Calculated properties

rev-vdW-DF2 predicts that TiN(111) with 1 ML NH on the next N sites and adsorbed NH₂ (non-dissociative adsorption, θ = 1.08 nm⁻²) (remark: an idealized termination; at best metastable, as a reacted form is lower in r2SCAN+rVV10; a bond of the surface opens) has a minimum N-Ti distance between adsorbate N and surface Ti of 1.92 angstrom.